Simulation summary

H-Ge(111) surface with each top Ge atom singly terminated, etch step (*Ge)2GeBr2 + HBr(g) → (*Ge)GeBr3 + *GeH (HBr breaking the Ge-Ge back bond; once the site has reacted with 1 HBr), cell area 1.25 nm² / HSE06-D3(BJ)//r2SCAN+rVV10 (remark: its k-points omit Γ, so the gap may be too wide) / computed electronic gap of the starting thin slab model, counting surface states: 1.79 eV / slab HOMO energy vs. vacuum before the reaction step: -5.39 eV / LUMO level of the slab before the etch step (E$_{vac}$ = 0): -3.60 eV / computed thin-slab energy gap at the reaction saddle point, taking surface states into account: 0.98 eV / computed electronic gap of the thin slab model with surface-bound products, counting surface states: 1.20 eV
adsorbate-free amorphous Al$_{2}$O$_{3}$, etch step *AlBr2 + HBr(g) → *AlBr2-Br + H (on 1 Br) (HBr splitting its H-Br bond; once the site has reacted with 2 HBr), initial-state d(Al–O) = 1.70, 1.78, 1.83 Å, d(Al–Br) = 2.29 Å, 1.11 nm² surface cell / HSE06-D3(BJ)//r2SCAN+rVV10 (remark: one patch of a glass that a learned potential made; the product is barely a minimum; the reference surface relaxed to a lower form; the site starts with other ligands than the equation's) / computed electronic gap of the thin slab model with surface-bound products, counting surface states: 4.26 eV
F/NH-terminated β-Si$_{3}$N$_{4}$(0001) (6.0 F/nm², 6.0 NH/nm²), etch step (*N)2(*NH)SiF + HF(g) + HF(g) → (*N)(*NH)SiF2 + *NH + HF(g) (HF breaking the Si-N back bond (to *N), with a second HF as the proton's relay), cell area 1.50 nm² / r2SCAN+rVV10 (remark: one edge is a state of the slab's back) / computed electronic gap of the starting thin slab model, counting surface states: 4.59 eV
α-cristobalite SiO2(101) with 4.9 single silanols per nm², reaction O-Si(OEt)3* + OH → O-Si(OEt)2(OCHMe)* + H2O (hydrogen abstraction by a radical; following O-H* + Si(OEt)4 → O-Si(OEt)3* + EtOH; the grafted Si is bonded to one O of the surface), 1.63 nm² cell / HSE06-D3(BJ)//r2SCAN+rVV10 / computed E$_{gap}$ (thin slab, incl. surface states, before reaction): 7.06 eV / slab HOMO energy vs. vacuum before reaction: -8.00 eV / vacuum-aligned lowest empty level of the slab before the surface reaction: -0.94 eV / computed thin-slab E$_{g}$ including surface states after reaction and desorption of any gaseous byproduct: 3.67 eV / post-reaction HOMO level of the slab relative to E$_{vac}$ (any gaseous by-product removed): -4.85 eV / vacuum-aligned lowest empty level of the slab after reaction and purge of any gaseous product: -1.17 eV
Si(100)-(2×1), with one Cl on each dimer atom, etch step Cl2(g) → Cl (held as an anion, near the surface but with no covalent bond to it) + Cl (on the site's own Si and its neighbour Si), with the surface's Si-Si (the named bond) parted (the first reaction of Cl2 near the Si-Si dimer bond of (*Si)2(*SiCl)SiCl; biaxially strained by -2%), 1.14 nm² cell / HSE06-D3(BJ)//r2SCAN+rVV10 (remark: its k-points omit Γ, so the gap may be too wide) / computed electronic gap of the starting thin slab model, counting surface states: 1.89 eV / slab HOMO energy vs. vacuum before the reaction step: -6.32 eV / LUMO level of the slab before the etch step (E$_{vac}$ = 0): -4.43 eV / computed thin-slab energy gap at the reaction saddle point, taking surface states into account: 1.57 eV / computed electronic gap of the thin slab model with surface-bound products, counting surface states: 1.30 eV
Si(001)-2×1, otherwise clean, reaction Br* + H* → HBr(g) (recombinative desorption) at facing atoms of two dimer rows (Si-Br and Ge-H), cell area 2.36 nm² / r2SCAN+rVV10 (remark: a state with two lone dangling bonds may have a lower, spin-polarized form; its k-points omit Γ, so the gap may be too wide) / computed thin-slab E$_{g}$ including surface states after reaction and desorption of any gaseous byproduct: 0.59 eV